First-principles data

r2SCAN predicts that LaCuON (#129) has an EFG tensor eigenvalue Vzz for La of -3.17 ×10²¹ V/m², an EFG asymmetry parameter η at the La site of 0.00, a La quadrupolar coupling constant CQ (absolute value) of 15.8 MHz, a highest zero-field quadrupole resonance frequency of the La nuclei of 3.38 MHz, an EFG tensor eigenvalue Vzz for Cu of 3.12 ×10²¹ V/m² and an EFG asymmetry parameter η at the Cu site of 0.00.
r2SCAN predicts that ScTi2Fe9 (#166) has a Ti quadrupolar coupling constant CQ (absolute value) of 2.33 MHz and a highest zero-field quadrupole resonance frequency of the Ti nuclei of 0.499 MHz.
r2SCAN predicts that Co3Pt (#139) has an E_form of -0.07 eV/atom.
r2SCAN gives La2Rh2Ir3B4 (#69) an imaginary dielectric function ε2 (interband only) at 0.5 eV of 23, an imaginary dielectric function ε2 (interband only) at 0.75 eV of 21, an imaginary dielectric function ε2 (interband only) at 1 eV of 26, an imaginary dielectric function ε2 (interband only) at 1.25 eV of 29, an imaginary dielectric function ε2 (interband only) at 1.5 eV of 20 and an imaginary dielectric function ε2 (interband only) at 2 eV of 21.